Calculations on a Zn atom (bonded to 4 O at 1.88 to 1.96 Å) in In-Zn-O in the amorphous phase (In:Zn at. ratio 1:2) (defect-free, melt-quenched sample 4) with r2SCAN with semicore states (remark: such values missed their lab check; a learned potential made the glass) yield a ⁶⁷Zn NQCC (C_Q) of 19.6 MHz. Calculations on a Zn atom (bonded to 4 O; 3.43 Å from the defect) at an O vacancy holding one H (charge +1; as H on metal; the missing O was bonded to 1 Ga and 3 Zn; nearest metals Zn at 1.7 Å, Zn at 2.1 Å, Zn at 2.2 Å, Ga at 3.0 Å and Zn at 3.4 Å) in Ga-Zn-O in the amorphous phase (Ga:Zn at. ratio 1:5) with HSE06 on r2SCAN geometries (remark: such values missed their lab check; a learned potential made the glass) yield a ⁶⁷Zn NQCC (C_Q) of 32.2 MHz. With r2SCAN with semicore states, we obtain for a Zn atom (bonded to 5 O at 2.00 to 2.10 Å) in In-Zn-O in the amorphous phase (In:Zn at. ratio 1:5) (defect-free, melt-quenched sample 5) (remark: such values missed their lab check; a learned potential made the glass) a ⁶⁷Zn NQCC (C_Q) of 7.4 MHz. Calculations on a Zn atom (bonded to 4 O at 1.94 to 2.02 Å) in Ga-Zn-O in the amorphous phase (Ga:Zn at. ratio 2:1) (defect-free, melt-quenched sample 4) with LAK on r2SCAN geometries (remark: such values missed their lab check; a learned potential made the glass) yield a ⁶⁷Zn NQCC (C_Q) of 19.2 MHz.